Computed values

With rev-vdW-DF2 with spin-orbit coupling, we obtain for a 5-layer stack of WS2 in AbA BaB CbC BcB CbC stacking (bottom-up stacking notation, uppercase anions) (remark: not checked against measurements) a vacuum-aligned CBM at fractional position 0.53 along Γ→K (top-side vacuum reference) of -4.356 eV, a fraction of the CBM state localized on layer 1 from the bottom of 4 %, a fraction of the CBM state localized on layer 2 from the bottom of 22 %, a fraction of the CBM state localized on layer 3 from the bottom of 45 %, a fraction of the CBM state localized on layer 4 from the bottom of 18 % and a fraction of the CBM state localized on layer 5 from the bottom of 12 %.
Calculations on a 5-layer stack of MoS2 in AbA BcB AbA BcB CaC stacking (bottom-up stacking notation, uppercase anions) with rev-vdW-DF2 with spin-orbit coupling (remark: not checked against measurements) yield a vacuum-aligned CBM at fractional position 0.56 along Γ→K (top-side vacuum reference) of -4.686 eV, a fraction of the CBM state localized on layer 1 from the bottom of 11 %, a fraction of the CBM state localized on layer 2 from the bottom of 24 %, a fraction of the CBM state localized on layer 3 from the bottom of 40 %, a fraction of the CBM state localized on layer 4 from the bottom of 20 % and a fraction of the CBM state localized on layer 5 from the bottom of 4 %.
With HSE06 on r2SCAN+rVV10 geometries, we obtain for a 5-layer stack of BN in Ab Bc Ab Ca Ac stacking (bottom-up stacking notation, uppercase anions) (remark: not checked against measurements) a vacuum-aligned CBM at M (top-side vacuum reference) of -1.119 eV, a fraction of the CBM state localized on layer 1 from the bottom of 7 %, a fraction of the CBM state localized on layer 2 from the bottom of 44 %, a fraction of the CBM state localized on layer 3 from the bottom of 28 %, a fraction of the CBM state localized on layer 4 from the bottom of 16 % and a fraction of the CBM state localized on layer 5 from the bottom of 4 %.
Calculations on a 5-layer stack of WSe2 in AbA BcB CbC BaB AcA stacking (bottom-up stacking notation, uppercase anions) with r2SCAN+rVV10 (remark: not checked against measurements) yield a vacuum-aligned CBM at fractional position 0.53 along Γ→K (top-side vacuum reference) of -3.915 eV, a fraction of the CBM state localized on layer 1 from the bottom of 16 %, a fraction of the CBM state localized on layer 2 from the bottom of 34 %, a fraction of the CBM state localized on layer 3 from the bottom of 35 %, a fraction of the CBM state localized on layer 4 from the bottom of 13 % and a fraction of the CBM state localized on layer 5 from the bottom of 3 %.